DFT results

S substituting for Mo at the coincidence interface of tetragonal MoSi2(110) with N-terminated WC-type TaN(0001), one solute atom per 0.71 nm², with TaN strained 2.8% and 2.5% to fit a 4:9 surface-cell match at 0.1° rotation by DFT (r2SCAN) (remark: not checked against measurements; an idealized interface, with no sites tried inside the TaN) -> segregation energy from a substitutional site in bulk MoSi2 (negative if bound) (most stable site) -4.74 eV
C substituting for Si at the coincidence interface of tetragonal MoSi2(110) with Ru(0001), one solute atom per 1.24 nm², matched at 7:19 surface cells, rotated by 4.2°, Ru strained by 1.6% and 1.3% by DFT (r2SCAN) (remark: not checked against measurements; an idealized interface, with no sites tried inside the Ru; the solute relaxes over 1 Å off that site) -> segregation energy from a substitutional site in bulk MoSi2 (negative if bound) (most stable site) -1.55 eV